When HfRu2Si2 in I4/mmm (on the lattice of HfNi2Si2) is calculated with HSE06 hybrid DFT, the computed band gap is 0.00 eV. When Mg5S4Te in I-4m2 is calculated with DFT (PBEsol), the computed band gap is 1.59 eV. We ran rVV10 on Mo₃S₃Se₂Te in P3m1, No. 156 (+1.6% strain along the [1-100] axis, no transverse cell relaxation) and found that its computed band gap is 0.00 eV. We ran LAK on AlAgZr in P-6m2, No. 187 (uniaxial strain ∥ [0001]: -0.75%) and found that its computed band gap is 0.00 eV. We ran HSE06 hybrid DFT on VO in R-3m, No. 166 and found that its computed band gap is 0.00 eV. When TaMnRh2 in P4/mmm is calculated with HSE06 hybrid DFT (remark: doubtful: it relaxed to a cell whose proportions differ from the given one's by over 8%), the computed band gap is 0.00 eV. We ran HSE12 on Ga₃AlAsSb₃ in Pmm2, No. 25 and found that its computed band gap is 1.07 eV. We ran r2SCAN+rVV10 on ZrHf₂S₄Te₂ in P3m1, No. 156 and found that its computed band gap is 0.00 eV.